crystal, symmetry, case, functional, remark, result
monoclinic Tl2RuCl2Br4, C2/m, -, DFT (r2SCAN), -, shortest distance from Ru to its first shell of neighbours 2.296 Å; longest distance from Ru to its first shell of neighbours 2.510 Å
tetragonal Ag2CuIn, P4/mmm, -, SCAN, doubtful, mean Fermi velocity 12.31 10⁵ m/s
orthorhombic CuAg4, Immm, -, DFT (r2SCAN), -, bulk modulus 111 GPa
orthorhombic Al5PAs3Sb, Imm2, lattice parameters set to Ga5PAs3Sb values, rev-vdW-DF2, doubtful, mean electron effective mass 0.36 m_e
monoclinic AgCu8, C2/m, -, PET-OMat-S (machine-learned potential), -, lowest optical phonon at the zone centre (negative if imaginary) 108.6 cm⁻¹
triclinic C4H8N2O2Se, P-1, at 3 gigapascals, r2SCAN+D3(BJ), -, computed smallest direct gap 2.459 eV
tetragonal CuCoAl2, P4/mmm, -, DFT (PBEsol), -, density 6.095 g/cm³; mean distance to the nearest neighbour 2.499 Å; lattice constant a 4.085 Å; lattice constant c 2.881 Å; mean distance from the Cu site to its 8 nearest neighbours 2.499 Å
Ag2SrO2, P-3m1, -, mBEEF, -, formation energy -1.2 eV/atom